Simulation summary

TiWMoNi in F-43m
functional: r2SCAN meta-GGA
elastic stiffness c44: 98.14 GPa
Drude plasma energy ħω_p averaged over directions: 4.694 eV
ρ_0λ averaged over transport directions: 7.032 10⁻¹⁶ Ω m²
Poisson's ratio (Voigt–Reuss–Hill average): 0.343
aggregate compressional wave velocity V_P: 5.494 km s⁻¹
polycrystalline shear wave velocity: 2.687 km s⁻¹

tantalum phosphide (TaP) in I4_1md
functional: GGA-PBEsol
elastic stiffness c44: 119.3 GPa
Poisson's ratio (Voigt–Reuss–Hill average): 0.264
aggregate compressional wave velocity V_P: 5.813 km s⁻¹
polycrystalline shear wave velocity: 3.293 km s⁻¹
elastic Debye temperature θ_D: 437.6 K

D022 TaAl3 in I4/mmm
functional: PET-OMAD-S (machine-learned potential)
elastic stiffness c44: 87.23 GPa
Poisson's ratio (Voigt–Reuss–Hill average): 0.224
aggregate compressional wave velocity V_P: 5.777 km s⁻¹
polycrystalline shear wave velocity: 3.444 km s⁻¹
elastic Debye temperature θ_D: 454.4 K

wulfenite (PbMoO4) in I41/a
functional: PET-OMAD-S (machine-learned potential)
elastic stiffness c44: 23.86 GPa
max. Γ phonon freq. (computed cell): 848.4 cm⁻¹
Poisson's ratio (Voigt–Reuss–Hill average): 0.342
aggregate compressional wave velocity V_P: 3.859 km s⁻¹
polycrystalline shear wave velocity: 1.889 km s⁻¹
elastic Debye temperature θ_D: 257.7 K
experiment: C44 = 26.7 GPa (wulfenite, 298 K), Poisson's ratio = 0.342 (298 K, Hill average from single-crystal elastic constants, ultrasonic pulse), longitudinal speed of sound = 3.66 km/s, transverse speed of sound = 1.876 km/s (298 K, Hill average from single-crystal elastic constants, ultrasonic pulse), Debye temperature = 190 K (from elastic constants)